Task: estimate the PBEsol result for monoclinic Sc3AsTe2 (C2/m).
Answer: volume per atom 22.9 A^3/atom

Q: What does r2SCAN give for MoGeSi (P4/nmm)?
A: The volume per atom is 14.2 A^3/atom.